DFT results

Calculations on the Pt-Au compound PtAu in P4/mmm (m/n superlattice, m = 3, n = 3) with DFT (r2SCAN) yield a density of states within about 0.4 eV of the Fermi level of 0.835 states/eV per atom, a Drude plasma energy (mean over directions) of 5.785 eV, a Drude plasma energy (in the basal plane) of 6.251 eV, a Drude plasma energy (along c) of 4.715 eV, a resistivity times mean free path, ρλ (mean over directions) of 7.950 10⁻¹⁶ Ω m² and a resistivity times mean free path, ρλ (in the basal plane) of 6.813 10⁻¹⁶ Ω m². Calculations on calcium lanthanum tantalum oxide (Ca2LaTaO6) in C2/m with DFT (r2SCAN) yield a mean electron effective mass of 0.81 m_e. With hybrid DFT (HSE06), we obtain for platinum aluminum germanide (PtAl4Ge) in P4/mmm an elastic constant C33 of 115.9 GPa, an elastic constant C44 of 76.65 GPa, a Poisson's ratio (Hill average) of 0.326, a longitudinal speed of sound in a polycrystal of 5.247 km/s, a transverse speed of sound in a polycrystal of 2.667 km/s and an elastic Debye temperature of 340.8 K. With r2SCAN+SOC, we obtain for HgPb2Sn2Te5 in Imm2 (remark: doubtful: it includes the strain energy of another functional's geometry) a formation energy of -0.27 eV/atom.